At the r2SCAN meta-GGA level, intermetallic Hf5Ga4 [#193] (on the lattice of Hf5Al4) shows a calculated E_gap of 0.00 eV.

At the SevenNet-0 (machine-learned potential) level, intermetallic Rh2HgGa [#131] shows an E_form of -0.24 eV per atom.

According to HISS, intermetallic Re4Fe2CoNi3 [#99] has a net spin moment of 0.81 Bohr magnetons per atom.

According to rVV10, Hf2MnSe3S3 [#8] (remark: without LO-TO splitting) has an ω_max(Γ) of 313 cm-1.